{"formula": "SiGe (F-43m) with V replacing 3.12% of the Si atoms (7.3×10²⁰ cm⁻³)", "case": "chemically ordered alloy, periodic neutral impurities, r2SCAN lattice of the undoped host, spin-orbit coupling neglected", "xc": "LAK on r2SCAN geometries", "remark": "not checked against measurements", "V contribution to the conduction band minimum [%]": 14, "spin splitting at the bottom of the conduction band (E_minority − E_majority) [eV]": 0.014}
{"formula": "V-doped β-Ga₂O₃ (C2/m, 4.17% of Ga sites substituted, 1.6×10²¹ cm⁻³)", "case": "uncharged dopants in a regular array, each next to 6 oxygen atoms, r2SCAN lattice as before doping, mirror-only site symmetry, SOC ignored", "xc": "r²SCAN", "remark": "not checked against measurements", "V contribution to the conduction band minimum [%]": 1.1, "spin splitting at the bottom of the conduction band (E_minority − E_majority) [eV]": 0.014}